First-principles data

1. RbBe2F5 in C2, mobile holes (h⁺): HSE06 + spin-orbit coupling (remark: The holes are so heavy that they may hop rather than move in bands, which the calculation assumes) thermopower S with 1e+18 carriers/cm³ at 900 K 915 uV/K, thermopower S with 1e+19 carriers/cm³ at 900 K 717 uV/K, thermopower S with 1e+20 carriers/cm³ at 900 K 518 uV/K, thermopower S with 1e+21 carriers/cm³ at 900 K 320 uV/K
2. Sr7CaPt2O12 in R32: r²SCAN hole Fröhlich parameter αh 3.67, E_bind of the hole polaron 185 meV, hole effective mass including the polaron correction 3.9 m₀, average longitudinal optical (LO) phonon energy 48 meV
3. Cu2CdSnS4 in Pmn2_1, T/K = 300: r²SCAN lattice component of thermal conductivity (κl) 5.6 W/m-K, lattice contribution to thermal conductivity in the isotopically pure limit 5.6 W/m-K, phonon thermal conductivity κph in grains of size 100 nm 2.6 W/m-K, phonon thermal diffusivity Dph 3.1 mm²/s, isochoric heat capacity per unit volume 1.80 MJ/(m³ K), heat-capacity-weighted anharmonic phonon linewidth as a percentage of frequency 2.1
4. MgZn2Te3 in Cc, at 300 K: r2SCAN+rVV10 lattice component of thermal conductivity (κl) 12 W/m-K, lattice contribution to thermal conductivity in the isotopically pure limit 12 W/m-K, phonon thermal conductivity κph in grains of size 100 nm 3.9 W/m-K, phonon thermal diffusivity Dph 8.8 mm²/s, isochoric heat capacity per unit volume 1.33 MJ/(m³ K), heat-capacity-weighted anharmonic phonon linewidth as a percentage of frequency 1.0
5. CaAgSb in P6_3mc: r2SCAN+rVV10 and r2SCAN wavenumber of the most intense infrared band 173 cm^-1, IR intensity of the most intense mode 376 km/mol, infrared intensity sum 584 km/mol, highest polar longitudinal optical phonon frequency 199 cm^-1
6. CuSnF6 in C2/c, at 300 K: r²SCAN a-axis lattice thermal conductivity of a single 100 nm grain 2.2 W/m-K, lattice thermal conductivity κL of an individual 100 nm crystallite along the b axis 2.2 W/m-K, κL ∥ c (within one 100 nm grain) 2.6 W/m-K
7. Ta2Nb3Mo2 in R-3m: PBEsol + spin-orbit coupling maximum phonon energy 29 meV
8. La2Si2O7 in P2_1/c: r²SCAN wavenumber of the most intense infrared band 896 cm^-1, IR intensity of the most intense mode 2192 km/mol, infrared intensity sum 9886 km/mol, highest polar longitudinal optical phonon frequency 1082 cm^-1
9. LaAgOSe in P4/nmm, T/K = 300: r²SCAN third-order anharmonic force in classically sampled thermal configurations as a percent of the harmonic force 18, four-phonon share of heat-carrying phonon scattering in per cent 14, percentage of κ_lat carried by phonon coherences 8
10. zircon-type DyAsO4, mobile holes (h⁺): r2SCAN + spin-orbit coupling thermopower S with 1e+18 carriers/cm³ at 900 K 876 uV/K, thermopower S with 1e+19 carriers/cm³ at 900 K 677 uV/K, thermopower S with 1e+20 carriers/cm³ at 900 K 479 uV/K, thermopower S with 1e+21 carriers/cm³ at 900 K 281 uV/K
11. Li2MnSnS4 in Pc: r²SCAN frequency of the highest phonon mode 407 cm^-1, ωLO,max at Γ 407 cm^-1, phonon band center 233 cm^-1, Debye temperature from the first moment of the phonon density of states 448 K, width of the largest phonon bandgap 33 cm^-1, zero-point energy 43.4 meV/atom
12. Pt6Si5 in P2_1/m: r²SCAN vibrational free energy at 50 K 37 meV/atom, vibrational free energy at 100 K 33 meV/atom, vibrational free energy at 200 K 15 meV/atom, vibrational free energy at 298 K -14 meV/atom, vibrational free energy at 600 K -142 meV/atom, vibrational free energy at 1000 K -371 meV/atom
13. Ba3ZrS5 in I4/mcm: r2SCAN+rVV10 (remark: has imaginary modes; without LO-TO splitting) highest optical phonon frequency at Γ 417 cm^-1
14. LiBa2B5O10 in P21/m, holes: HSE06 + spin-orbit coupling thermopower S with 1e+18 carriers/cm³ at 600 K 760 uV/K, thermopower S with 1e+19 carriers/cm³ at 600 K 562 uV/K, thermopower S with 1e+20 carriers/cm³ at 600 K 364 uV/K, thermopower S with 1e+21 carriers/cm³ at 600 K 168 uV/K
15. Mg2FeO4 in Cmmm, T/K = 600: r2SCAN+U lattice component of thermal conductivity (κl) 11 W/m-K, lattice contribution to thermal conductivity in the isotopically pure limit 11 W/m-K, phonon thermal conductivity κph in grains of size 100 nm 8.8 W/m-K, phonon thermal diffusivity Dph 2.9 mm²/s, isochoric heat capacity per unit volume 3.71 MJ/(m³ K), heat-capacity-weighted anharmonic phonon linewidth as a percentage of frequency 2.1
16. Bi2S3 in C2/m: HSE06 + spin-orbit coupling intrinsic carrier concentration at room temperature 7.7e+13 cm⁻³, intrinsic carrier concentration at 600 K 9.3e+16 cm⁻³, intrinsic carrier concentration at 900 K 1.4e+18 cm⁻³